When the reaction MoO2Cl2 → MoO2Cl* + Cl* at a full inhibitor layer of butylphosphonic acid (bound by BuPO3H2 + OH* → PC4H10O3* + H2O; 3.3 per nm²) on a-HfO2 (6.7 OH/nm²) (1.19 nm² surface unit cell) is calculated with HSE06-D3(BJ)//r²SCAN+rVV10 (remark: not checked against measurements; an unconfirmed saddle; one patch of a glass that a learned potential made), the ETS relative to the separated reactants is -0.25 eV, the energy barrier with respect to the adsorbed state is 0.57 eV and the ΔETS = ETS(with inhibitor) − ETS(without inhibitor), best site on each surface is 1.59 eV.
We ran HSE06-D3(BJ)//r²SCAN+rVV10 on the reaction [C5H9O2]* + Mo(CO)6 → [C5H9O2]Mo(CO)5* + CO at a full inhibitor layer of pivalic acid (bound by tBuCOOH + OH* → C5H9O2* + H2O; 2.8 per nm²), less one molecule per cell, on amorphous SiO2 with 4.1 OH per nm² (1.45 nm² cell) (remark: not checked against measurements; an unconfirmed saddle; one patch of a glass that a learned potential made; the slab has a lower form) and found that its ETS relative to the separated reactants is 0.62 eV and its energy barrier with respect to the adsorbed state is 1.36 eV.
When the reaction O-[C2H5]* + MoCl5 → O-MoCl4* + [C2H5]Cl at a full inhibitor layer of iodoethane (bound by EtI + H* → C2H5* + HI; 4.5 per nm²) on a-Al2O3 (7.2 OH/nm²) (1.11 nm² surface unit cell) is calculated with rev-vdW-DF2//r²SCAN+rVV10 (remark: not checked against measurements; from a constrained structure, not a true saddle; one patch of a glass that a learned potential made; the slab has a lower form), the ETS relative to the separated reactants is 1.72 eV and the energy barrier with respect to the adsorbed state is 2.82 eV.
When the reaction Hf(NEtMe)4 → C12H31HfN4* + H* (by C-H scission; Hf(NEtMe)4 = tetrakis(ethylmethylamido)hafnium) at a full inhibitor layer of trimethoxy(propyl)silane (bound by Si(nPr)(OMe)3 → SiC6H15O3* + ½ H2; 1.9 per nm²), less one molecule per cell, on clean Ru(0001) (1.57 nm² surface unit cell) is calculated with optB88-vdW//r²SCAN+rVV10 (remark: not checked against measurements), the ETS relative to the separated reactants is -0.69 eV, the energy barrier with respect to the adsorbed state is 1.11 eV, the ΔETS = ETS(with inhibitor) − ETS(without inhibitor), best site on each surface is 1.93 eV and the ΔEr for forming the adsorbed products from the non-interacting reactants is -1.52 eV.